- Ba2AuScO4 (space group P4/mmm), (110) surface: DFT (r2SCAN) ionization energy 4.83 eV
- Ag3Cu3P2S8 (space group P1), interstitial Cu: the study of a defect (r2SCAN, against HSE06's band edges) defect formation enthalpy at mid-gap E_F under the growth conditions most favourable to the defect 1.46 eV, formation energy of the interstitial with the Fermi level at midgap, referenced to the pure element 1.17 eV
- Cs4AuCl3 (space group P4/mmm): r2SCAN+rVV10 ΔH_f -1.83 eV/atom
- Y3Ni19B10O (space group Cm), treated as non-magnetic: DFT (r2SCAN) ΔH_f -0.47 eV/atom
- La4PdCu3 (space group Pm): DFT (LDA) shear modulus 15 GPa, Young's modulus of elasticity 42 GPa
- Ta4CoBe(110) surface (space group I422): the study of adsorption in HSE06+D4 (starting from r2SCAN's structures) O adsorption energy (HSE06+D4) -2.246 eV
- Ti30Ta6C30O (space group P2/m), no spin: DFT (r2SCAN) volume per atom 11.1 Å^3/atom
- double perovskite LiBa2ReO6: hybrid DFT (HSE06) theoretical band gap 3.24 eV
- SrCo2Ga3 (space group Cmcm): DFT (r2SCAN) largest atomic magnetic moment 1.51 μ_B, J_s 0.00 T, magnitude of the spin polarization at the Fermi level 0.00 %, magnetic energy difference ΔE = E_other − E_FM (lowest-energy other order) -19 meV per magnetic atom
- GeSi2As3(021) surface (space group Cm): r2SCAN+D4 (remark: may be polar) γ_surf 0.68 J/m2
- Tl2S3 (space group P61): DFT (r2SCAN) ΔH_f -0.15 eV/atom
- CdBi (space group C2/m): r2SCAN+D4 volume per atom 28.8 Å^3/atom